DFT results

| Formula | System | Method | Remark | Thermodynamic threshold energy at 0 K [eV] |
|---|---|---|---|---|
| the gas-phase dissociative ionization e⁻ + SeO2Br2 → SeO2Br + Br⁺ + 2 e⁻ | - | r²SCAN-D4//ωB97X-D3(BJ) | not checked against measurements | 13.26 |
| C2H3⁺ + CH3⁻ channel in the electron-impact ion-pair dissociation of gas-phase C3H6 | parent molecule: propene | ωB97M-V//ωB97X-D3(BJ) | not checked against measurements | 12.73 |
| gas-phase dissociative ionization e⁻ + Ti(NCO)(OMe)3 → Ti(OMe)3 + NCO⁺ + 2 e⁻ | - | ωB97M-V//ωB97X-D3(BJ) | not checked against measurements | 15.88 |
| reaction CrF3(g) + e⁻ → CrF2(g) + F⁻(g) | - | PBE0-D3(BJ)//ωB97X-D3(BJ) | not checked against measurements | 1.34 |
| the gas-phase dissociative ionization e⁻ + pyridine → C5H4N⁺ (SMILES [c]1ccncc1) + H + 2 e⁻ | - | PBE0-D3(BJ)//ωB97X-D3(BJ) | - | 13.11 |
| the gas-phase dissociative ionization e⁻ + CoCl2(PMe3) → CoCl2⁺ + PMe3 + 2 e⁻ | - | PBE0-D3(BJ)//ωB97X-D3(BJ) | not checked against measurements | 11.83 |
| dissociative electron ionisation of an isolated ReF5 molecule into ReF4⁺, atomic fluorine and 2 outgoing electrons | - | PBE0-D3(BJ)//ωB97X-D3(BJ) | not checked against measurements | 13.72 |
| BCl⁺ + NH2⁻ channel in the electron-impact ion-pair dissociation of gas-phase BCl(NH2) | - | r²SCAN-D4//ωB97X-D3(BJ) | not checked against measurements | 13.34 |
| the gas-phase dissociative ionization e⁻ + Te(iPr) → Te + iPr⁺ + 2 e⁻ | - | r²SCAN-D4//ωB97X-D3(BJ) | not checked against measurements; a structure keeps a stray imaginary mode | 9.33 |
| gas-phase ion-pair formation e⁻ + SiH2Et2 → SiH2Et⁻ + C2H5⁺ + e⁻ | - | PBE0-D3(BJ)//ωB97X-D3(BJ) | not checked against measurements | 10.53 |
| gas-phase dissociative ionization e⁻ + MoCp(NH2) → MoCp⁺ + NH2 + 2 e⁻ | - | CCSD(T)//ωB97X-D3(BJ) | not checked against measurements | 10.15 |
| reaction PHBr(g) + e⁻ → PH(g) + Br⁻(g) | - | CCSD(T)//ωB97X-D3(BJ) | not checked against measurements | -0.63 |